DFT results

LiAl2O2N (Cmc21)
functional: r2SCAN+rVV10
magnetic moment: 0.0 Bohr magnetons per atom

ZnGaON (R3m)
functional: r2SCAN+rVV10
magnetic moment: 0.0 Bohr magnetons per atom